Calculations on NpF$_{5}$ (space group C2/c) with HSE06 yield a calculated band gap of 3.63 eV.
Calculations on Lu(SeO3)F (space group P21/m) with HSE06 yield a calculated band gap of 5.41 eV.
With r2SCAN, we obtain for Sc3HfCu2 (space group P4/mmm) a calculated band gap of 0.00 eV.
Calculations on SrPb$_{2}$Br$_{6}$·5H$_{2}$O (space group C2/c) with HSE06 yield a calculated band gap of 4.51 eV.
Calculations on Ba$_{3}$Y$_{2}$MoO$_{9}$ (space group Immm) with HSE06 yield a calculated band gap of 2.76 eV.
With HSE06, we obtain for Ba3Zn5In2O11 (space group F-43m) a calculated band gap of 3.40 eV.
With HSE06, we obtain for Li2Tl2PuS4 (space group C2/m) a calculated band gap of 1.21 eV.
Calculations on Ca$_{5}$Ga$_{2}$Sb$_{6}$ (space group Pbam) with HSE06 yield a calculated band gap of 0.37 eV. Measurements on it find an optical gap of 0.43 eV (Ca5Ga2As6 type, optical absorption).
Calculations on CaGa2P2 (space group R-3m) with HSE06 yield a calculated band gap of 0.68 eV.
With HSE06, we obtain for BaSrGeS4 (space group P21/m) a calculated band gap of 3.54 eV.
Calculations on YBiOS2 (space group P4/nmm) with HSE06 yield a calculated band gap of 1.10 eV.
With HSE06, we obtain for Rb3Ag2MnCl9 (space group P-3m1) a calculated band gap of 0.00 eV.
Calculations on RbNdS$_{2}$ (space group R$\bar{3}$m) with HSE06 (remark: 4f levels left out) yield a calculated band gap of 3.12 eV.
Calculations on MnSn$_{5}$Br$_{12}$ (space group C2/m) with HSE06 yield a calculated band gap of 2.92 eV.
Calculations on CdSn$_{2}$S$_{3}$ (space group Imm2) with r²SCAN+rVV10 yield a calculated band gap of 0.49 eV.
Calculations on Sr$_{2}$Cu$_{4}$Ge$_{3}$Si (space group P$\bar{4}$m2) with HSE06 yield a calculated band gap of 0.00 eV.
Calculations on SrAg$_{2}$ZrF$_{8}$ (space group Pmmm) with HSE06 yield a calculated band gap of 4.49 eV.
Calculations on C$_{13}$H$_{16}$Ru (space group P$\bar{1}$) with HSE06 yield a calculated band gap of 4.20 eV.
Calculations on La$_{3}$CoSi$_{2}$ (space group Pnma) with r2SCAN yield a calculated band gap of 0.00 eV.
Calculations on SrFeCoGe$_{2}$ (space group I$\bar{4}$m2) with r2SCAN yield a calculated band gap of 0.00 eV.
Calculations on SrAcCuO$_{4}$ (space group Cmcm) with HSE06 yield a calculated band gap of 1.93 eV.
With HSE06, we obtain for Gd$_{2}$W$_{2}$O$_{9}$ (space group P2$_{1}$/c) a calculated band gap of 4.74 eV.
With r2SCAN, we obtain for SrPdCr2O8 (space group P-3) a calculated band gap of 1.24 eV.
With HSE06, we obtain for K2C2O4·H2O (space group C2/c) a calculated band gap of 5.33 eV.